1. GaAl2Sb2As (P3m1), +3% biaxial strain in the (10-10) plane, other dimensions held: PBE average distance from each atom to its closest neighbor 2.626 angstrom, minimum first-shell distance around Sb 2.687 angstrom, distance from antimony to the furthest atom in its first coordination sphere 2.765 angstrom
2. PtSnS3Se (P3m1, trigonal), in the TaSnS3Se lattice: PBE+D3(BJ) average distance from each atom to its closest neighbor 2.489 angstrom, mean distance between the platinum site and the 6 closest atoms 2.390 angstrom
3. zinc blende InAs (F-43m, cubic), +3% (110) biaxial strain, out-of-plane dimension fixed: PBE average distance from each atom to its closest neighbor 2.715 angstrom, minimum first-shell distance around In 2.715 angstrom, distance from indium to the furthest atom in its first coordination sphere 2.739 angstrom
4. Sn3SiS2Se6 (P-3m1), on the lattice of Sn3GeS2Se6: PBE+D3(BJ) average distance from each atom to its closest neighbor 2.643 angstrom, mean distance between the silicon site and the 6 closest atoms 2.558 angstrom
5. ordered Zr0.5Ti0.5Ge (Pmma, orthorhombic), +2% (001) biaxial strain, out-of-plane dimension fixed: PBEsol average distance from each atom to its closest neighbor 2.748 angstrom, minimum first-shell distance around Ti 2.748 angstrom, distance from titanium to the furthest atom in its first coordination sphere 3.127 angstrom
6. Au2ClBr (P3m1): PBEsol (remark: doubtful) average distance from each atom to its closest neighbor 2.406 angstrom
7. WZrS4, nanosheet: PBE average distance from each atom to its closest neighbor 2.460 angstrom, out-of-plane distance between the outermost atoms 3.208 angstrom, lattice constant a 3.340 angstrom, unit-cell edge length b 5.931 angstrom, mean distance between the zirconium site and the 6 closest atoms 2.565 angstrom
8. ordered W0.375Mo0.625 (C2/m, monoclinic), under +4.5% shear between [001] and [010]: PBEsol average distance from each atom to its closest neighbor 2.686 angstrom, minimum first-shell distance around W 2.687 angstrom, distance from tungsten to the furthest atom in its first coordination sphere 2.755 angstrom
9. Pb2AlTaO6 (P4/mmm), +1.5% shear strain between [001] and [110]: PBEsol average distance from each atom to its closest neighbor 2.081 angstrom, minimum first-shell distance around Ta 1.973 angstrom, distance from tantalum to the furthest atom in its first coordination sphere 1.985 angstrom
10. BC2N (P222_1, orthorhombic), -2.4% (010) biaxial strain, out-of-plane dimension fixed: PBEsol average distance from each atom to its closest neighbor 1.522 angstrom, minimum first-shell distance around N 1.521 angstrom, distance from nitrogen to the furthest atom in its first coordination sphere 1.559 angstrom
11. HfMoN2 (P-6m2), +1.5% biaxial strain in the (0001) plane, other dimensions held: PBEsol average distance from each atom to its closest neighbor 2.202 angstrom, minimum first-shell distance around Hf 2.270 angstrom, distance from hafnium to the furthest atom in its first coordination sphere 2.270 angstrom
12. MnFePtCo (P4mm), -4.5% uniaxial strain along [001], other dimensions held: PBEsol average distance from each atom to its closest neighbor 2.451 angstrom, minimum first-shell distance around Pt 2.599 angstrom, distance from platinum to the furthest atom in its first coordination sphere 3.046 angstrom
13. PtSb (P63/mmc), on the lattice of NiSb: PBEsol average distance from each atom to its closest neighbor 2.565 angstrom, mean distance between the platinum site and the 8 closest atoms 2.578 angstrom
14. HfZr3Se8 (R-3m), +3.6% shear strain between [0001] and [1-100]: r²SCAN average distance from each atom to its closest neighbor 2.677 angstrom, minimum first-shell distance around Hf 2.644 angstrom, distance from hafnium to the furthest atom in its first coordination sphere 2.914 angstrom
15. Al2NP (R-3m, rhombohedral), +1.5% axial strain along [1-100] at fixed cross-section: PBEsol average distance from each atom to its closest neighbor 2.218 angstrom, minimum first-shell distance around N 2.149 angstrom, distance from nitrogen to the furthest atom in its first coordination sphere 2.195 angstrom
16. ordered Ge0.75Si0.25 (R3m, rhombohedral), under +3.6% shear between [0001] and [11-20]: PBEsol average distance from each atom to its closest neighbor 2.414 angstrom, minimum first-shell distance around Ge 2.405 angstrom, distance from germanium to the furthest atom in its first coordination sphere 2.463 angstrom